Simulation summary

Formula & Space group & System & Theory & Remark & Result \\
\hline
4H-silicon carbide & P6$_{3}$mc & Mg$_\text{Si}$–B$_\text{C}$, 4H polytype, charge 0, spin 1/2, on the hexagonal site of Si and the quasi-cubic site of C, about C1 symmetry, nucleus: B with 3 Si at 1.93 Å and 1 Mg at 2.29 Å, part of the defect, 3.6 Å from the atom with the most spin & DD-PBE0 on HSE06 geometries & this charge is never the stable one & isotropic ¹¹B hyperfine coupling constant -3.16 MHz; dipolar hyperfine coupling T of ¹¹B (A∥ = a$_{iso}$ + 2T) 2.69 MHz; ¹¹B quadrupolar coupling constant C$_{Q}$ 5.19 MHz; site spin magnetisation (Voronoi-cell integration) 0.016 electrons \\
α-cristobalite SiO$_{2}$(101) surface with 4.9 single silanol groups per nm² & - & band of the antisymmetric deformation of CH3 bonded to Si (6 modes per cell) at the reacting site before the step O-SiMe3* + Sn(NMe2)4 → O-Sn(NMe2)3* + SiMe3(NMe2) (earlier: SiMe3(NMe2) binds at O-H and loses NMe2 as HNMe2), 1.6 nm² cell & r2SCAN+rVV10 & such values missed their lab check in r2SCAN+rVV10 & intensity-weighted harmonic frequency ΣI_iω_i/ΣI_i 1456 cm⁻¹; harmonic wavenumber after deuteration (H → D) 1049 cm⁻¹ \\
bare wurtzite ZnO(10-10) & - & ordered monolayer of the carboxylic acid C11H5F17O2 (R-COOH → RCOO* + H*, R = 1H,1H,2H,2H-perfluorodecyl, H* on a surface anion), 1.99 molecules per nm², 1 per cell & rev-vdW-DF2 & this kind of calculation missed its lab check & SAM thickness (uncoated surface's top atom to molecules' top atom, H atoms excluded) 9.3 Å \\
reaction Ti(CH3CH(CH3)O)4* → Ti(CH3CH(CH3)O)3(CH3C(CH3)O)* + H* on Si-terminated C54-TiSi2(111) precovered with 17.6 Ti per nm² & - & 1.82 nm² cell & r2SCAN+rVV10//rev-vdW-DF2 & the same calculation in rev-vdW-DF2 missed its lab check on clean surfaces' barriers; the surface itself rearranges; may include the slab's own magnetism; only an estimate, as no saddle converged & saddle-point energy with respect to the gaseous reactant -5.14 eV; ΔΔE_TS (covered − clean, each vs. gas phase) -4.26 eV \\
monoclinic HfO2 & P21/c & interstitial Ag, charge +2, spin 1/2, about Ci symmetry, nucleus: O with 3 Hf at 2.02 to 2.13 Å, 4.68 Å from the atom with the most spin, mean of 2 alike & r2SCAN on HSE06 geometries & - & ¹⁷O quadrupole coupling constant -0.65 MHz; site spin magnetisation (Voronoi-cell integration) 0.008 electrons \\
amorphous InGaZnO$_{4}$ with 6.9 OH groups/nm² & - & In atom (in ClHInO; bonded to O and Cl, and to 3 O of the surface) of the adsorbed product of the step O-InCl2* + H2O → O-InCl(OH)* + HCl (earlier: InCl3 monomer binds at O-H and loses Cl as HCl), coverage 0.86 per nm² & r2SCAN ΔSCF on r2SCAN+rVV10 geometries & its lab check passed, but had no case like this; one small patch, and a learned potential made the glass; the surface is metastable, as it has a lower form; its calibration, in a metal, may not carry over; the product may have lower forms & In 3d5/2 binding energy (referenced to the vacuum level of the adsorbate-free surface, calibrated to one measured line) 449.90 eV \\
Ta2AlC & P63/mmc & Au on C's site & r2SCAN & not checked against measurements & defect formation energy of dissolved Au, carbon chemical potential from diamond, Au from its bulk 8.40 eV \\
RuO$_{4}$ adsorbate on the Al/Ru-terminated RuAl(110) facet & - & - & r2SCAN+rVV10//rev-vdW-DF2 & the same calculation in rev-vdW-DF2 missed its lab check on binding energies; the slab's lower magnetic state isn't used & adsorption free energy in the harmonic approximation at 200 °C and 10 Pa -5.73 eV; adsorption free energy in the harmonic approximation at 300 °C and 10 Pa -5.45 eV; adsorption free energy in the harmonic approximation at 400 °C and 10 Pa -5.18 eV \\
Hf replacing Mo near the interface of amorphous HfO$_{2}$ on a single MoS$_{2}$ layer & - & 3.0 Å into the monolayer MoS2 from interface 2, at a site bonded to 6 S & r2SCAN+rVV10 & one site in one model & energy separation from the monolayer MoS$_{2}$ VBM up to the (-1/-2) transition level 0.93 eV \\
bimolecular gas-phase abstraction step CH$_{3}$ + YCl$_{3}$ → CH$_{3}$Cl + YCl$_{2}$ & - & - & ωB97X-D3(BJ) & - & Hirshfeld charge of Y in the first product 0.60 e; distance between the newly bonded C and Cl atoms in the second product 1.77 Å; second-product Mayer bond order for the newly created C–Cl bond 0.97; Hirshfeld charge on C in the second product -0.08 e \\
rebonded SB-stepped Si(001)-2×1 surface (otherwise bare) & - & reaction PH2* → PH* + H* (decomposition of an adsorbed fragment; the group's H moves to a surface Si atom that is three or more bonds from its site, and its P atom bonds to a surface Si atom that is bonded to its site) at two neighbouring rebonded atoms at a step's foot (Si-PH2 and Si-H), 4.73 nm² cell & r2SCAN+rVV10 & a bare dimer is flat rather than buckled in some state; the steps were kept buckled, though a level form with spins is lower in some methods & ZPE correction to the barrier -0.12 eV; zero-point correction to ΔE$_{rxn}$ 0.01 eV \\
HfO$_{2}$:Ba (Pca2₁, 6.25% cation-site substitution, 3.12% of O sites vacant for charge balance) & - & (111) film at 0% biaxial strain, one quasi-random Hf30Ba2O62 cell, uniform polarization reversal with oxygen crossing the cation planes, through Pbcm & PBEsol & not checked against measurements & switching barrier E$_{b}$ 137.0 meV per formula unit; relative energy of the reversed state (initial state = 0, dopants not redistributed) 0.0 meV per formula unit; P$_{sp}$ (half the switching charge along c) 61.6 μC/cm² \\
amorphous In-Zn oxide (In:Zn = 5:1) & - & O atom (neighbours Zn at 1.92 Å (which has 4 O), In at 2.04 Å (4 O), In at 2.04 Å (5 O); 2.53 Å from the defect) at interstitial H (charge -1; as H on metal; nearest metals In at 1.9 Å, In at 2.0 Å, In at 2.9 Å, Zn at 3.1 Å and Zn at 3.4 Å) & LAK on r2SCAN geometries & such values missed their lab check; a learned potential made the glass; usually not the lowest form at this charge & ¹⁷O QCC (C_Q) 4.41 MHz; quadrupolar asymmetry 0.31 \\
diffusion of the interstitial B along the coincidence interface of Al3Sc(111) with Ta-terminated WC-type TaN(0001) & - & matched at 1:4 surface cells, rotated by 0°, TaN strained by -1.6% and -1.6% & PBEsol & the same calculation in r2SCAN missed its lab check; an idealized interface & defect segregation energy, E$_{seg}$, from the Al$_{3}$Sc bulk to the boundary (negative for attraction) -0.91 eV \\
a Ge dangling bond (backed by three Ge) near the interface of GeO2 on Ge(001) & - & 0.9 Å into the Ge from interface 1, total charge 0, reaction: Ge• + H2O → Ge-OH + H & RPBE & one path at one site in one model; the bonds that change differ from those named; the released atom ends up bonded, not free; may include a change elsewhere in the stack; not checked against measurements & E$_{TS}$ − E(DB⁰) − E(H$_{2}$O, gas) 2.11 eV; final-state energy on the reaction path, measured from the unreacted neutral dangling bond and isolated H$_{2}$O 1.84 eV \\
clean Mo(110) & - & W atom (bonded to O and 4 Cl, and to 4 Mo of the surface) of intact adsorbed WOCl4, coverage 0.89 per nm² & r2SCAN+rVV10 & partly dissociated, with a bond stretched by over 18%; at best metastable, as a reacted form is lower & bonded W–O distance 2.10 Å; smallest bonded W–Cl distance 2.35 Å; max. W-Cl bond distance 2.56 Å; shortest W–Mo bond length to the surface 2.52 Å; length of the longest bond from tungsten to surface molybdenum 2.93 Å; perpendicular height above the outermost heavy atom of the adsorbate-free substrate 2.0 Å \\